NaCaLaBr6 [P3], -1.5% biaxial strain in the (11-20) plane; r²SCAN; lattice constant c 4.505 Å; density 4.501 g/cm³; mean distance to the nearest neighbour 3.037 Å; shortest distance from Ca to its first shell of neighbours 3.078 Å; longest distance from Ca to its first shell of neighbours 3.273 Å; strain normal to the (11-20) plane 1.739 %
B1 Ga1 P2 [R3m], +0.5% (10-10) biaxial strain; r²SCAN; lattice constant c 17.70 Å; density 3.711 g/cm³; mean distance to the nearest neighbour 2.078 Å; shortest distance from Ga to its first shell of neighbours 2.255 Å; longest distance from Ga to its first shell of neighbours 2.348 Å; strain normal to the (10-10) plane -0.243 %
As1 Ca2 Cu2 Sb1 [P-6m2], +1.2% (10-10) biaxial strain; r²SCAN; lattice constant c 8.190 Å; density 5.073 g/cm³; mean distance to the nearest neighbour 2.705 Å; shortest distance from Sb to its first shell of neighbours 2.488 Å; longest distance from Sb to its first shell of neighbours 2.496 Å; strain normal to the (10-10) plane -0.602 %
cinnabar (mercury sulfide), +1% (0001) biaxial strain; r²SCAN+D3(BJ); lattice constant c 9.494 Å; density 7.892 g/cm³; mean distance to the nearest neighbour 2.385 Å; shortest distance from S to its first shell of neighbours 2.385 Å; longest distance from S to its first shell of neighbours 2.385 Å; strain normal to the (0001) plane -0.640 %; vs measured: unstrained HgS (P3121): density 8.09 g/cm³ (vermilion); unstrained HgS (cinnabar, P3121): a = 4.16, c = 9.54 Å